First-principles data

DFT (r2SCAN) gives TlCu(BF4)2 (space group R-3) a m$_e$* in the ab plane of 0.82 m_e and an electron effective mass m$_e$* along the c direction of 0.60 m_e.
DFT (r2SCAN) gives Sr5Cu2O8 (space group I4/mmm) a m$_e$* in the ab plane of 0.56 m_e and an electron effective mass m$_e$* along the c direction of 3.8 m_e.
DFT (r2SCAN) predicts that orthorhombic Ag$_2$CdS$_4$Si (space group Pmn2$_1$) has an electron effective mass m$_e$* along the a direction of 0.22 m_e, an electron effective mass m$_e$* along the c direction of 0.23 m_e and a m$_e$*[010] of 0.25 m_e.
r²SCAN+rVV10 gives monoclinic S$_3$Sn$_4$Te (space group Pm) an electron eff. mass (10° off the (100) normal) of 0.26 m_e, an electron effective mass m$_e$* at 10° from c of 0.76 m_e and a m$_e$*[010] of 0.99 m_e.
r²SCAN+rVV10 predicts that (H3O)CF3SO3 (space group P21/c) has an electron effective mass along a direction 4° from the reciprocal axis c* of 0.84 m_e, a m$_e$*[010] of 1.0 m_e and an electron m* at 4° relative to the a axis of 2.7 m_e.
r²SCAN+rVV10 gives orthorhombic FrLi$_2$P (space group Pmmn) an electron effective mass m$_e$* along the c direction of 0.20 m_e, a m$_e$*[010] of 0.22 m_e and an electron effective mass m$_e$* along the a direction of 0.31 m_e.
r²SCAN+rVV10 predicts that triclinic C$_{18}$H$_5$F$_5$ (space group P$\bar{1}$) has an effective electron mass at 28° to the [011] direction of 6.3 m_e and an electron m* at 2° relative to the a axis of 8.8 m_e.
DFT (r2SCAN) gives orthorhombic Cu$_2$O(SO$_4$) (copper(II) oxysulfate) (space group Pnnm) an electron effective mass m$_e$* along the a direction of 4.1 m_e, a m$_e$*[010] of 5.2 m_e and an electron effective mass m$_e$* along the c direction of 8.5 m_e.
DFT (r2SCAN) gives Ba3CdTa2O9 (space group P-3m1) a m$_e$* in the ab plane of 0.98 m_e and an electron effective mass m$_e$* along the c direction of 3.1 m_e.
r²SCAN+rVV10 predicts that monoclinic C$_7$H$_9$NO (space group P2$_1$/c) has an electron eff. mass (17° off the (100) normal) of 2.0 m_e, an electron effective mass m$_e$* at 17° from c of 2.9 m_e and a m$_e$*[010] of 4.2 m_e.
r²SCAN+rVV10 gives orthorhombic Cl$_4$LiNa$_2$Tl (space group Cmcm) an electron effective mass m$_e$* along the a direction of 0.54 m_e, an electron effective mass m$_e$* along the c direction of 2.1 m_e and a m$_e$*[010] of 9.3 m_e.
r²SCAN+rVV10 predicts that monoclinic As$_2$Ga$_2$ORb$_2$ (space group C2/m) has a m$_e$*[010] of 0.12 m_e, an electron m* at 2° relative to the a axis of 0.70 m_e and an electron effective mass along a direction 2° from the reciprocal axis c* of 2.0 m_e.
r²SCAN+U+rVV10 gives tetragonal Cl$_5$OTl$_2$W (space group I4mm) a m$_e$* in the ab plane of 4.0 m_e and an electron effective mass m$_e$* along the c direction of 2.4 m_e.
r²SCAN+rVV10 gives CuAlBrCl3 (space group P1) an effective electron mass at 10° to the [11$\bar{1}$] direction of 0.39 m_e, an effective electron mass at 13° to the [101] direction of 0.41 m_e and an effective electron mass at 17° to the [1$\bar{1}$$\bar{1}$] direction of 0.42 m_e.
r²SCAN+rVV10 gives monoclinic C$_{18}$H$_6$Mn$_3$O$_{12}$ (space group P2$_1$/c) an electron eff. mass (2° off the (100) normal) of 4.4 m_e, an electron effective mass m$_e$* at 2° from c of 7.9 m_e and a m$_e$*[010] of 29 m_e.
DFT (r2SCAN) gives monoclinic NbO$_4$Sb (space group Cm) a m$_e$*[010] of 0.69 m_e, an electron effective mass m$_e$* along the c direction of 0.75 m_e and an electron effective mass perpendicular to the bc plane of 7.5 m_e.
DFT (r2SCAN) gives monoclinic As$_4$Ca$_3$Cu$_3$O$_{16}$ (space group C2) a m$_e$*[010] of 4.4 m_e and an electron eff. mass (16° off the (100) normal) of 11 m_e.
r²SCAN+rVV10 gives triclinic C$_4$H$_{14}$N$_2$O$_7$S$_2$Zn (space group P$\bar{1}$) an electron eff. mass (24° off the (100) normal) of 2.5 m_e, an effective electron mass at 16° to the [1$\bar{1}$1] direction of 3.7 m_e and an electron effective mass at 17° from the b axis of 4.4 m_e.
DFT (r2SCAN) gives rhombohedral O$_6$Rb$_2$Se$_2$Zn (space group R$\bar{3}$m) a m$_e$* in the ab plane of 0.43 m_e and an electron effective mass m$_e$* along the c direction of 2.1 m_e.
r²SCAN+rVV10 gives orthorhombic In$_4$Te$_3$ (tetraindium tritelluride) (space group Pnnm) an electron effective mass m$_e$* along the a direction of 0.18 m_e, a m$_e$*[010] of 0.20 m_e and an electron effective mass m$_e$* along the c direction of 0.20 m_e.
r²SCAN+rVV10 predicts that LiMgBrCl2 (space group P21/m) has a m$_e$*[010] of 0.32 m_e, an electron effective mass m$_e$* at 6° from c of 0.42 m_e and an electron eff. mass (6° off the (100) normal) of 0.45 m_e.
r²SCAN+rVV10 predicts that triclinic C$_8$H$_{11}$Cl$_2$NPtSe (space group P$\bar{1}$) has a [01$\bar{1}$]-direction electron mass of 1.6 m_e and a [011]-direction electron mass of 2.5 m_e.
DFT (r2SCAN) predicts that Na3PO3S (space group R3c) has a m$_e$* in the ab plane of 0.45 m_e and an electron effective mass m$_e$* along the c direction of 0.41 m_e.
r²SCAN+rVV10 gives alpha-mercuric sulfide a m$_e$* in the ab plane of 0.69 m_e and an electron effective mass m$_e$* along the c direction of 0.36 m_e. When HgS (β, F-43m) is measured, the electron mass is 0.028 m_e.
r²SCAN+U gives Mn2OF2 (space group P1) an electron m* at 13° relative to the a axis of 0.47 m_e, an effective electron mass at 15° to the [01$\bar{1}$] direction of 0.48 m_e and an electron effective mass along a direction 19° from the reciprocal axis c* of 0.50 m_e.
r²SCAN+rVV10 predicts that monoclinic As$_6$Cs$_3$Pa$_2$U (space group C2/m) has a m$_e$*[010] of 11 m_e and an electron effective mass m$_e$* along the a direction of 11 m_e.
r²SCAN+rVV10 predicts that C28H40NiO2P2 (space group P-1) has an electron effective mass at 4° from the b axis of 6.7 m_e and an effective electron mass at 21° to the [1$\bar{1}$1] direction of 22 m_e.
r²SCAN+rVV10 predicts that monoclinic AlK$_6$P$_3$ (space group P2$_1$/m) has an electron eff. mass (8° off the (100) normal) of 0.25 m_e, an electron effective mass m$_e$* at 8° from c of 0.30 m_e and a m$_e$*[010] of 0.37 m_e.
r²SCAN+rVV10 gives Ge(SO4)2 (space group C2/m) an electron effective mass m$_e$* at 18° from c of 0.53 m_e, an electron eff. mass (18° off the (100) normal) of 1.1 m_e and a m$_e$*[010] of 1.6 m_e.
r²SCAN+rVV10 predicts that K2ReOCl5 (space group Pnma) has a m$_e$*[010] of 1.6 m_e and an electron effective mass m$_e$* along the a direction of 16 m_e.
r²SCAN+rVV10 gives trigonal Cl$_6$CsLiSe (space group P312) a m$_e$* in the ab plane of 10 m_e and an electron effective mass m$_e$* along the c direction of 6.2 m_e.
r²SCAN+rVV10 predicts that monoclinic Br$_6$CuIrK (space group C2) has an effective electron mass at 12° to the [101] direction of 4.7 m_e, a m$_e$*[010] of 7.3 m_e and an effective electron mass at 16° to the [10$\bar{1}$] direction of 19 m_e.